MACE-MPA-0 (machine-learned potential) gives monoclinic In2GaAl3N6 [Cm] (under biaxial strain of -2.4% in the (001) plane) a volume of 12.0 A^3/atom.